First-principles data

compound & symmetry & system & experiment & method & remark & result \\
\hline
GeSiO4 & Cmmm & (100) surface, 15.3 Å film & - & TPSS & - & calculated E_gap 3.14 eV \\
orthorhombic GaAl₂Sb₃ & Imm2, #44 & (010) surface plane, t_film = 6.5 Å & - & LAK & - & CBM depth below vacuum 4.52 eV \\
trigonal Mg₃Cd₃S₃Te₂Se & P31m, #157 & (101̄0) surface plane, t_film = 13.0 Å & - & RPBE & - & VBM depth below vacuum 5.78 eV \\
tetragonal AgO & P4₂/mmc, #131 & - & - & r2SCAN+D3(BJ) & - & DOS within ~0.2 eV of E_F 0.425 states/eV per atom; mean Fermi velocity ⟨v_F⟩ 3.650 10⁵ m/s \\
A15 Zr₃Sn & - & neutral Zr_Sn center, cell size N_atoms = 32 & - & DFT-PBE & - & DOS within ~0.4 eV of E_F 1.190 states/eV per atom \\
rhombohedral Sc₃AlN₄ & R3̄m, #166 & - & - & SCAN & doubtful: it includes the strain energy of another functional's geometry & formation enthalpy -1.99 eV/atom \\
orthorhombic TiO₂ & Pnma, #62 & (001) surface plane, t_film = 18.0 Å & TiO2 (rutile, P42/mnm): electron affinity 4 eV & DFT-PBE & - & CBM depth below vacuum 3.89 eV \\
tetragonal ScCu₂PS₂ & I4/mmm, #139 & - & - & DFT-PBEsol & - & lattice constant a 3.679 Å; lattice constant c 15.84 Å; D_calc 4.137 g/cm3; average nearest-neighbor distance 2.396 Å; shortest nearest-neighbor distance 2.299 Å \\